Task: estimate the LDA result for the (110) facet of yttrium copper telluride Y2CuTe (space group No. 63) (7.9 Å slab) (remark: doubtful: it includes the strain energy of another functional's geometry).
Answer: surface energy 1.21 J/m2

Q: What does HSE06 give for titanium on the platinum site in L12-ordered CoPt3 (substituted fraction x = 1/24)?
A: The density of states within about 0.4 eV of the Fermi level is 0.483 states/eV per atom, the spin polarisation near the Fermi level is -6.09 % and the largest spin moment on one atom is 2.511 μB.

Q: What does r²SCAN give for the (100) facet of Cd4MnS4Se (space group No. 82) (18.3 Å slab)?
A: The largest spin moment on one atom is 4.374 μB.

Q: What does HSE06 give for hafnium on the tantalum site (next to 4 Mo and 4 W) in ordered TaW0.75Mo0.25 (space group No. 47) (substituted fraction x = 1/16)?
A: The substitution energy is 0.93 eV.

Q: What does r²SCAN give for molybdenum on the silicon site in tetragonal iron disilicide (substituted fraction x = 1/16)?
A: The density of states within about 0.4 eV of the Fermi level is 0.423 states/eV per atom.

Q: What does optB88-vdW give for a neutral Mo-on-Pt antisite in Mo6PtAl (space group P-4m2) (32-atom cell, from the pure elements) (remark: doubtful: it includes the strain energy of another functional's geometry)?
A: The formation energy is 0.83 eV.

Q: What does SevenNet-0 (machine-learned potential) give for the Rh-Co compound Rh2Co3 (space group No. 139)?
A: The formation energy is 0.04 eV/atom.

Q: What does r²SCAN give for palladium on the iron site (site 4 of 4) in iron germanide Fe13Ge3 (space group No. 221) (x_Pd = 7.69%)?
A: The lattice constant a is 5.813 Å, the mean distance from the doped site to its 8 nearest neighbours is 2.576 Å and the change in volume per atom is 2.133 %.

Task: estimate the PBEsol result for a neutral ruthenium vacancy (next to 4 Al, 1 Nb and 3 Ti) in Ti-Nb-Ru-Al compound Ti2NbRu6Al3 (space group No. 12) (supercell size: 24 atoms, reference: pure elements).
Answer: formation energy 2.46 eV

Task: estimate the HSE06 result for the (10-10) facet of Mo-Ni compound MoNi3 (space group No. 194) (8.7 Å slab) (remark: doubtful: it includes the strain energy of another functional's geometry).
Answer: surface energy 2.44 J/m2

Task: estimate the PBEsol result for ScPd5S (space group P4/mmm).
Answer: density of states within about 0.4 eV of the Fermi level 0.404 states/eV per atom

Task: estimate the r²SCAN result for YPd2Bi (space group P4/mmm).
Answer: lattice constant a 3.639 Å, lattice constant c 6.432 Å, density 9.956 g/cm³, mean distance to the nearest neighbour 2.995 Å and mean distance from Y to its 14 nearest neighbours 3.195 Å